Computed values

crystal; symmetry; system; functional; remark; integrated p spin density inside the atomic PAW sphere [electrons]
Si2N2O; Cmc21, #36; vacancy on the oxygen sublattice (VO), charge +1, spin 1/2, about Cs symmetry, nucleus: N with 3 Si at 1.69 to 1.75 Å, 1.69 Å from the atom with the most spin, mean of 2 alike, the higher in isotropic coupling's size of 2 such; HSE06 hybrid DFT; this charge is never the stable one; 0.035
β-Si3N4; -; oxygen interstitial defect (O_i), charge +1, spin 1/2, about C1 symmetry, nucleus: N with 3 Si at 1.71 to 1.75 Å, 2.7 Å from the atom with the most spin; HSE06 hybrid DFT; -; 0.026
ordered Hf0.5Zr0.5O2; Pc, #7; lanthanum substitutional on zirconium (LaZr), polar orthorhombic phase, Hf and Zr in alternate (001) planes, charge 0, spin 1/2, about C1 symmetry, nucleus: O with 1 O at 2.08 Å, 2 Hf at 2.19 to 2.34 Å and 2 Zr at 2.21 to 2.27 Å, 2.08 Å from the atom with the most spin; HSE06 hybrid DFT; a lower, rearranged state exists; 0.343
alpha-quartz SiO2; P3221; Sn on Si's site, charge -1, spin 1/2, about C1 symmetry, nucleus: O with 1 Si at 1.59 Å and 1 Sn at 2.07 Å, 2.07 Å from the atom with the most spin; HSE06 hybrid DFT; a lower, rearranged state exists; 0.153
InGaZnO4; P2/m; Hf on In's site next to interstitial O, Ga and Zn ordered in rows, charge +2, spin 1/2, on the In site with 6 O at a mean 2.19 Å, about Cs symmetry, nucleus: O with 1 Zn at 2.00 Å and 3 In at 2.14 to 2.18 Å, 3.95 Å from the atom with the most spin, mean of 2 alike; HSE06 hybrid DFT; -; 0.015
m-ZrO2; -; vacancy–vacancy complex (VZr–VO), charge -1, spin 1/2, on the O site with 3 Zr at a mean 2.09 Å, about C1 symmetry, nucleus: O with 4 Zr at 2.16 to 2.29 Å, 2.76 Å from the atom with the most spin; HSE06 hybrid DFT; this charge is never the stable one; 0.016
monoclinic HfO2; P21/c; As on O's site, charge +2, spin 1/2, on the O site with 3 Hf at a mean 2.08 Å, about C1 symmetry, nucleus: O with 1 As at 1.91 Å and 3 Hf at 2.19 to 2.21 Å, 1.91 Å from the atom with the most spin; HSE06 hybrid DFT; this charge is never the stable one; 0.043
ZnO; -; vacancy–copper complex (VZn–CuZn), charge 0, spin 3/2, about C1 symmetry, nucleus: O with 1 Cu at 1.90 Å and 3 Zn at 2.01 to 2.02 Å, 1.9 Å from the atom with the most spin, mean of 2 alike; HSE06 hybrid DFT; sensitive to the k-mesh; 0.184
tetragonal SrTiO3; I4/mcm, #140; aluminum substitutional on titanium (AlTi), charge +1, spin 1, about C1 symmetry, nucleus: O with 1 Al at 1.87 Å, 1 Ti at 2.04 Å and 4 Sr at 2.76 to 2.81 Å, 2.58 Å from the atom with the most spin; HSE06 hybrid DFT; some of the distortion may be the host's own; 0.194
sapphire (Al2O3); -; copper interstitial defect (Cu_i), charge 0, spin 1/2, about C1 symmetry, nucleus: O with 4 Al at 1.80 to 2.21 Å and 1 Cu at 2.22 Å, 2.21 Å from the atom with the most spin; HSE06 hybrid DFT; this charge is never the stable one; 0.070
monoclinic Ga2O3; -; vacancy on the gallium sublattice (VGa), charge +2, spin 3/2, on the Ga site with 4 O at a mean 1.84 Å, about C1 symmetry, nucleus: O with 1 O at 1.31 Å and 2 Ga at 2.01 to 2.22 Å, 5.48 Å from the atom with the most spin; HSE06 hybrid DFT; "a lower, rearranged state exists; the state is in doubt; the ground state is unsure"; 0.284
wurtzite GaN; P63mc; interstitial W, charge +3, spin 1/2, about Cs symmetry, nucleus: N with 3 Ga at 1.96 to 1.98 Å and 1 W at 1.98 Å, 1.98 Å from the atom with the most spin, mean of 2 alike; HSE06 hybrid DFT; -; 0.013
hexagonal GeO2; -; boron substitutional on germanium (BGe), charge +1, spin 1, about C1 symmetry, nucleus: O with 1 B at 1.48 Å and 1 Ge at 1.83 Å, 2.4 Å from the atom with the most spin; HSE06 hybrid DFT; a lower, rearranged state exists; 0.472
anatase TiO2; I41/amd, #141; nitrogen substitutional on oxygen (NO), charge +2, spin 1/2, about Cs symmetry, nucleus: O with 1 N at 1.37 Å and 2 Ti at 1.96 to 2.09 Å, 1.37 Å from the atom with the most spin; HSE06 hybrid DFT; this charge is never the stable one; 0.215